DFT results

Q: What does r2SCAN+rVV10 give for a-Se-Sb-As-S (35 at.% Sb, 15 at.% As and 5 at.% S, balance Se) (remark: a learned potential made the glass)?
A: The mass density is 5.088 g/cm3, the modulus of elasticity in tension is 20.3 GPa, the CN_avg is 2.62, the mean bond length is 2.613 Å and the formation energy per atom (E_form) is -0.117 eV per atom.

Task: estimate the r2SCAN+rVV10 result for a-Te-As-Ge-Se (26 at.% As, 20 at.% Ge and 5 at.% Se, balance Te) (remark: a learned potential made the glass).
Answer: mass density 5.216 g/cm3, modulus of elasticity in tension 20.9 GPa, CN_avg 2.70, mean bond length 2.601 Å and formation energy per atom (E_form) 0.0568 eV per atom